Ta4W3Fe (Pmmm), (0 1 0) slab, outermost layer Ta2W2, subsurface Ta2WFe / r2SCAN meta-GGA / electron work function: 4.89 eV